formula, space group, case, theory, E_form [eV/atom], experimental value
BaCuSe4V, Ama2, -, r2SCAN+rVV10, -1.10, -
In2Ni3, P63/mmc, -, BEEF-vdW, -0.13, -
Ba2Nb3O9, Cmmm, -, r²SCAN, -3.10, -
ordered ZnTe0.5S0.5, I-42d, -, HSEsol, -0.74, -
Be2CdNi2, I4/mmm, without spin polarization, r²SCAN, -0.14, -
AsLi7Se2, I4/mmm, -, r2SCAN+rVV10, -1.15, -
Li2N3VY, C2/m, -, r2SCAN+rVV10, -1.21, -
Cu2S4SiZn, Pmn21, -, GGA-PBEsol, -0.59, -
LaAl2, P6/mmm, -, r²SCAN, -0.51, LaAl2 (Fd-3m): formation enthalpy = -36 kcal/mol (298 K)
B2 FeRh, -, -, r²SCAN, -0.23, -
Be3Sb2, P42/nmc, -, r2SCAN+rVV10, 0.24, -
CH3SI, P21, -, rev-vdW-DF2, -0.05, -